crystal; system; theory; remark; stored defect energy after relaxation [eV]
Sb2Te3 (antimony telluride); PKA on the Te sublattice, tetradymite structure, site with 3 Sb neighbours, 140 atoms, T = 0 K, r2SCAN+rVV10 lattice, knock-on along [-1 0.34 0.66 -0.45] at 100° to the closest bond direction, path passing 1.7 Å from the Te atom 3.5 Å ahead, one run, E_PKA = 17.2 eV; HSE06 on r2SCAN geometries; not checked against measurements; 2.53